Simulation summary

With HISS, we obtain for one H atom captured by and sitting in an O vacancy of amorphous InGaZnO4 (mean across sites, EF at CBM, reservoirs ½O2 and ½H2) (remark: a learned potential made the glass; not checked against measurements) a charged-state formation energy (q = +1) of 3.69 eV.